First-principles data

FeCo₇ (Fmmm) was studied in r²SCAN, where its iron 3d density of states at the Fermi energy per eV per iron atom equals 0.41 and its cobalt 3d density of states at the Fermi energy per eV per cobalt atom equals 0.51. Within r²SCAN, Sc₄Ag₂GaAl (R3̄m) is found to have a scandium 3d density of states at the Fermi energy per eV per scandium atom of 0.91, a silver 4d density of states at the Fermi energy per eV per silver atom of 0.077, a gallium 4s density of states at the Fermi energy per eV per gallium atom of 0.005, a gallium 4p density of states at the Fermi energy per eV per gallium atom of 0.15 and an aluminum 3p density of states at the Fermi energy per eV per aluminum atom of 0.12.